DFT results

[RPBE on rescaled r2SCAN geometries] Cu [Fm-3m], complex of an interstitial C atom and a substitutional S_Cu defect, 108-site supercell, pair separation 4.03 Å, 1 common host neighbor, C coordinated by 6 Cu (remark: not checked against measurements; may not be converged with the k-mesh): pair binding energy (positive when binding is favorable) = -0.012 eV
[HSE06+rVV10 on r2SCAN+rVV10 geometries] one Al atom on free-standing graphene with a six-atom hole (one ring) whose 6 rim atoms are replaced by O (remark: the same calculation in r2SCAN+rVV10 missed its lab check): binding energy at the global-minimum site with respect to the free atom, positive if bound = 0.97 eV, lowest-energy-site energy with respect to an adatom on the pristine monolayer = 0.17 eV